First-principles data

Crystal	Space group	Method	Calculated Eg [eV]
Mn2Fe(CN)6	No. 162	HSE06	4.9